DFT results

Al2Mn2Si (space group P-3m1) / HSE / theoretical bandgap energy 0.00 eV
TiCr2Co9 (space group P4/mmm) / HSE / density of electronic states g(E) within roughly 0.4 eV on either side of the Fermi level 0.560 states/eV per atom
zinc thiogallate (space group P-3m1), in the unit cell of ZnIn2S4 / PBEsol+D3(BJ) / theoretical Eg^dir 0.250 eV
GaIn2BSb4 (space group I-42m) / PBEsol0 / theoretical bandgap energy 0.93 eV
GaLaOSe2 (space group P4/nmm) / HSE / theoretical bandgap energy 1.80 eV
In2SSe2 (space group R3m) / HSE06+D3(BJ) / theoretical Eg^dir 1.207 eV
Pb6S2SeTe3 (space group C2/m) / r²SCAN / a 7.705 Å / b lattice parameter 13.34 Å / lattice constant c 7.693 Å / volumetric mass density 7.881 g/cm³ / average distance from each atom to its closest neighbor 3.081 Å / conventional unit cell angle β 109.5 degrees
Ga2Co5Fe (space group I4/mmm) / rev-vdW-DF2 / density of electronic states g(E) within roughly 0.2 eV on either side of the Fermi level 0.954 states/eV per atom / spin polarisation in the vicinity of the Fermi level -58.64 % / largest on-site spin moment 2.668 μ_B